Computed values

| Compound | Symmetry | Theory | Remark | Result |
|---|---|---|---|---|
| cubic antiperovskite Ba3NSb | Pm-3m | DFT-PBEsol | - | lowest zone-centre optic mode frequency (negative when imaginary) -171.6 cm⁻¹ |
| TaNbV3Mn | R3m, rhombohedral | MACE-MPA-0 (machine-learned potential) | without LO-TO splitting | highest phonon wavenumber at q = 0 (without LO–TO splitting) 246 cm⁻¹ |